Computed values

| formula | space group | system | functional | remark | result |
|---|---|---|---|---|---|
| HfSnPtSe6 | R3, #146 | biaxial ε_∥ = +2.4%, (0001) plane | rVV10 | - | min. optical phonon freq. at Γ (imag. as negative) 26.61 1/cm |
| hexagonal La2O3 | - | - | DFT (PBEsol) | - | min. optical phonon freq. at Γ (imag. as negative) 103.9 1/cm; κ_l,avg (300 K) 4.031 W/(m K); κ_lat ⊥ c at 300 K 4.114 W/(m K); c-axis lattice thermal conductivity at 300 K 3.867 W/(m K); Tr(κ_L)/3 at 300 K with zero isotopic mass variance 4.032 W/(m K) |
| K2MgTiTe4 | I-42m, #121 | - | PET-OMAD-S (machine-learned potential) | - | min. optical phonon freq. at Γ (imag. as negative) 53.68 1/cm |
| Sc2GaAlN4 | P4/mmm | - | DFT (PBEsol) | - | min. optical phonon freq. at Γ (imag. as negative) 118.8 1/cm |
| Rb2ZnSnTe4 | I-42m, #121 | - | DFT (LDA) | - | min. optical phonon freq. at Γ (imag. as negative) 43.78 1/cm |
| orthorhombic LaYO3 | Pnma, #62 | at 9 GPa | r2SCAN+D3(BJ)-ATM | - | min. optical phonon freq. at Γ (imag. as negative) 74.55 1/cm; one-third of the trace of the high-frequency dielectric tensor 4.300; long-wavelength index of refraction (isotropic average) 2.074 |
| Hf2C | P-3m1, #164 | lattice fixed to that of Ta2C | hybrid DFT (HSE06) | - | min. optical phonon freq. at Γ (imag. as negative) 162.7 1/cm |
| Ga6AlAsSb6 | Imm2, #44 | +0.5% uniaxial strain parallel to [100] | PET-OMAD-S (machine-learned potential) | - | min. optical phonon freq. at Γ (imag. as negative) 36.66 1/cm |
| Cu5Si | P-62m | - | PET-OMat-S (machine-learned potential) | - | min. optical phonon freq. at Γ (imag. as negative) 117.2 1/cm |
| ZrAu3 | I4/mmm | - | DFT (PBEsol) | - | min. optical phonon freq. at Γ (imag. as negative) 100.0 1/cm |
| Pb3SnSeTe3 | P4/mmm, #123 | biaxial ε_∥ = +2%, (001) plane | GFN1-xTB (tight binding) | - | min. optical phonon freq. at Γ (imag. as negative) -103.7 1/cm |
| Ca3GaO | Pm-3m, #221 | biaxial ε_∥ = +1.6%, (001) plane | DFT (r2SCAN) | doubtful | min. optical phonon freq. at Γ (imag. as negative) 103.0 1/cm |